DFT results

formula; space group; system; theory; remark; result
PtCuAl₃; P3̄m1; neutral Pt self-interstitial (Ptᵢ), supercell size: 30 atoms; LAK; -; mean density of states in a window of roughly ±0.4 eV centred on EF 0.193 states/eV per atom
Hf3ZrN4; P4/mmm; O substituting for N (next to 2 Hf and 4 Zr), 1 in 16; TPSS; -; mean density of states in a window of roughly ±0.4 eV centred on EF 0.328 states/eV per atom
ordered YCI₀.₇₅Br₀.₂₅; -; two-dimensional crystal; PBEsol; doubtful; mean density of states in a window of roughly ±0.4 eV centred on EF 0.242 states/eV per atom
ordered Cd₀.₆Zn₀.₄O; R3̄m; neutral Cd-on-Zn antisite defect (CdZn), supercell size: 30 atoms; vdW-DF-cx; -; mean density of states in a window of roughly ±0.4 eV centred on EF 0.026 states/eV per atom
VMn; Pm3̄m; -; LDA; doubtful: the average over energy may be far from the value at the Fermi level itself, and can even change the other way; mean density of states in a window of roughly ±0.4 eV centred on EF 0.522 states/eV per atom
Pt₆NiPdSi₈; Pm; -; PBEsol; -; "mean density of states in a window of roughly ±0.4 eV centred on EF 0.257 states/eV per atom; Pt₃NiSi₄–Pt₃PdSi₄ mixing energy (Pmc21 endmembers as reference) 1.144 meV per atom"
WTaO₄; P4̄2₁m; neutral O vacancy defect (VO) (next to 2 Ta and 1 W), supercell size: 24 atoms; revPBE; -; mean density of states in a window of roughly ±0.4 eV centred on EF 0.376 states/eV per atom
HfZrTiN3; Imm2; -; r²SCAN+SOC; -; mean density of states in a window of roughly ±0.4 eV centred on EF 0.395 states/eV per atom